Computed values

Formula  Case  Theory  Remark  Infrared intensity per cell for polarization perpendicular to the surface [km/mol]
Si(100)-(2×1):H with one H bonded to each Si of every dimer  band of the rock of CH2 bonded to C and N (mixed with the rock of CH3 bonded to C; 3 modes per cell) at the reacting site after the step Si-H* + Hf(NEtMe)4 → Si-Hf(NEtMe)3* + HNEtMe, in-plane cell area of 1.2 nm²  rev-vdW-DF2  not checked against measurements; the product may have lower forms  0.2
α-cristobalite SiO2(101) with 4.9 single silanols per nm²  band of the Si-O stretch of OH bonded to Si (mixed with the bend of OH bonded to Si; motion of the slab's own bonds; 4 modes per cell) at the reacting site before the step O-H* + Si(nPr)(OMe)3 → O-Si(nPr)(OMe)2* + MeOH, 1.6 nm² cell  r²SCAN+rVV10  not checked against measurements  430